Simulation summary

Within harmonic transition-state theory on RPBE//rev-vdW-DF2, Si2H6* → SiH3SiH2* + H* on a NiSi(111) slab (Ni/Si-terminated) with a preadsorbed Cp coverage of 1.9 nm⁻² (1.54 nm² cell) (remark: getting through the layer probably has a higher barrier) is found to have a log10 of the backward rate constant in s⁻¹ (300 °C, per site at unit coverages) of -0.3 and a log10 of the reaction probability per collision from the gas (300 °C, if the layer doesn't block it) of -7.3. The band of the O-H stretch of OH bonded to Ga (one mode per cell) at the reacting site before the step O-AlCl2* + H2O → O-AlCl(OH)* + HCl (earlier: AlCl3 monomer binds at O-H and loses Cl as HCl) on amorphous InGaZnO4 with 6.9 OH per nm² (1.2 nm² cell) was studied in DFT-PBEsol (remark: one small patch, and a learned potential made the glass), where its mean length of the stretching bonds equals 0.972 Å. Within RPBE-D3//r2SCAN+rVV10, pyridine adsorbed on bare anatase TiO2(001) (coverage 0.78 per nm², intact) (remark: the real surface's reconstruction is left out; the surface is metastable, as it has a lower form; a bond of the surface opens) is found to have an adsorption energy (negative if bound) of -1.41 eV. Ta-site Au (Au_Ta) in tantalum mononitride (TaN) (space group P-62m) (the lowest of the inequivalent sites) was studied in DFT-r2SCAN, where its Bader charge of Au equals -0.09 e, its magnetic moment of Au equals 0 μB, its relaxation volume equals 3.1 Å³ and its shortest Au-N distance equals 2.04 Å.